DFT results

## Ba2Ca7 [P-31m]
SevenNet-l3i5 (machine-learned potential) results
average volume per atom: 46.7 Å3/atom

## Zr6IrTe2 [P31m], neutral Zr vacancy (14-fold site), 27-atom supercell, referenced to the pure elements
OFR2 results
remark: doubtful: it includes the strain energy of another functional's geometry
E_f: 2.68 eV

## Pd2Te2SeS, nanosheet
HISS results
remark: doubtful
workfunction: 6.40 eV

## TaSe2, substitutional Cl on the Se site in a sheet, 1 out of 24
DFT (r2SCAN) results
workfunction: 5.47 eV

## Cd4S2SeTe [Amm2], neutral S-on-Te antisite, 32-atom cell, from the pure elements
DFT (r2SCAN) results
E_f: -0.65 eV

## (10-10) Mg4Rh2Ag3 surface [P-3m1], t_film = 7.7 Å
mBEEF results
workfunction: 3.96 eV

## CeMo2CSi2 [P4/mmm], substitutional Al on the Si site, 1 out of 8
SevenNet-l3i5 (machine-learned potential) results
substitutional energy: 0.85 eV

## Fe8N [I4/mmm], (101) surface, 4.1 Å film
PBEsol+DMFT results
largest paramagnetic-state d-shell local moment at long times: 2.586 Bohr magnetons
maximum short-time (τ = 0) d-shell moment: 2.795 Bohr magnetons

## CsBC2F8 [P2_1/m], substitutional Br on the F site (site 2 of 5), 1 out of 16
CAM-B3LYP results
calculated width of the largest electronic gap close to EF: 10.05 eV
calculated electronic gap between occupied and empty levels: 10.05 eV

## La2CN3Cl [Cmmm], neutral Cl vacancy, 28-atom supercell, referenced to the pure elements
hybrid DFT (HSE06) results
E_f: 4.47 eV

## Li2PbF6 [P-31m]
DFT (LDA) results
electron effective mass m*: 0.83 mₑ

## CaY3, film, in (0001) orientation,, ~11 Å slab cut parallel to {0001} of the hexagonal parent structure, with La occupying the outermost Ca sites
DFT (LDA) results
electronic DOS in a window of about ±0.2 eV centered on the Fermi energy: 1.986 states/eV per atom

## W2RuPt [I4/mmm], neutral Pt vacancy, simulation box of 32 atoms
DFT (r2SCAN) results
avg. 1NN radial relaxation around the defect (+ outward, − inward): -0.037 Å
largest displacement magnitude among host-lattice atoms: 0.048 Å

## (100) K2HOBr surface [P2_1/m], t_film = 6.3 Å
DFT (LDA) results
ionization energy: 4.78 eV

## Pt2Sn2MoWS12 [C2]
evGW0@r2SCAN results
calculated electronic band gap: 0.58 eV

## AgCo4MnSe8 [F-43m]
sX-LDA results
magnetic moment: 0.29 μ_B/atom

## Cu2ZrSSeTe [P-1], neutral Se-on-Cu antisite (next to 1 Cu, 2 S, 2 Se and 2 Zr), 24-atom cell
rVV10 results
remark: doubtful: the moment doesn't fit the electron count, so bands are partly filled on this k-mesh
total magnetization of the cell: 0.622 Bohr magnetons
largest local magnetic moment (spin contribution): 0.160 Bohr magnetons

## Pu4SO3F4 [I-42m]
hybrid DFT (HSE06) results
magnetic moment: 1.67 μ_B/atom

## LaCoH6 [R-3m], substitutional Nd on the La site, 1 out of 4
PBEsol+SOC results
total magnetization of the cell: 2.947 Bohr magnetons
largest local magnetic moment (spin contribution): 2.842 Bohr magnetons
largest absolute orbital contribution to an atom's magnetic moment: 2.480 Bohr magnetons

## Tl4InI5, film, in (010) orientation,, thickness ≈ 10 Å, Na substituted for the outermost In
DFT (PBEsol) results
CBM depth below vacuum: 3.06 eV

## chalcopyrite CuInS2 [I-42d], substitutional Ti on the Cu site, doped with 10% titanium
hybrid DFT (HSE06) results
total magnetization of the cell: 1 Bohr magnetons
largest local magnetic moment (spin contribution): 0.905 Bohr magnetons

## InAl2P3 [R3], neutral P vacancy (site 3 of 4), 48-atom cell, from the pure elements
DFT (r2SCAN) results
E_f: 4.23 eV

## Ba5SSe4 [Immm]
hybrid DFT (HSE06) results
calculated width of the largest electronic gap close to EF: 2.887 eV
calculated electronic gap between occupied and empty levels: 2.887 eV

## ThPo2Br2 [C2/m]
hybrid DFT (HSE06) results
electronic DOS in a window of about ±0.2 eV centered on the Fermi energy: 0.169 states/eV per atom